First-principles data

crystal  symmetry  theory  remark  top optical phonon [cm⁻¹]
HfCo2  Fd-3m  PBEsol  without LO-TO splitting  327
WGeTi  C2/m, no. 12  MACE-MPA-0 (machine-learned potential)  doubtful; without LO-TO splitting  250